When a cadmium–beryllium defect pair (Cd(Ga)–Be(i)) in GaN (gallium nitride) (charge +1, C1 but nearly Cs symmetry, local vibrational mode: the 7th highest of 7, in a phonon gap) is calculated with r2SCAN meta-GGA (remark: its lab check passed, but had no case like this), the Δω_harm (¹⁴N → ¹⁵N at an N site 1.60 Å from the defect Be) is -6.1 1/cm.

When a nitrogen–scandium defect pair (N(O)–Sc(Zr)) in monoclinic zirconia (charge +1, at a 3-fold site of O, C1 symmetry, local vibrational mode: the only one, mainly a stretch of O-N) is calculated with r2SCAN meta-GGA (remark: its lab check passed, but had no case like this), the change in harmonic vibrational frequency on ¹⁵N labelling of the ¹⁴N atom of the defect is -18.1 1/cm and the change in harmonic vibrational frequency on ¹⁸O labelling of one ¹⁶O lying 1.39 Å from the N of the defect is -24.3 1/cm.

We ran r2SCAN meta-GGA on P on Ge's site next to Si on Ge's site in diamond-cubic Ge (Fd-3m) (at the measured lattice, charge +1, C3v symmetry, local vibrational mode: the highest of 3, shared by the defect's Si and P) and found that its change in harmonic wavenumber when the defect's silicon-28 atom is replaced by silicon-30 is -6.6 1/cm.

We ran r2SCAN meta-GGA on a nitrogen–silicon defect pair (N(O)–Si(Ga)) in monoclinic gallium oxide (charge 0, at a 4-fold site of O and a 4-fold site of Ga, Cs symmetry, local vibrational mode: the 4th highest of 4) (remark: its lab check passed, but had no case like this; may lie within the host's longitudinal optical band) and found that its change in harmonic vibrational frequency on ¹⁵N labelling of the ¹⁴N atom of the defect is -1.3 1/cm.